Computed values

amorphous oxide of Ga and Zn in the atomic ratio 5:1, Ga atom (bonded to 4 O at 1.79 to 1.88 Å), pristine, quenched model 3 by HSE06 on r2SCAN geometries (remark: such values missed their lab check; a learned potential made the glass) => ⁷¹Ga quadrupole coupling C_Q (eQV_zz/h) 15.2 MHz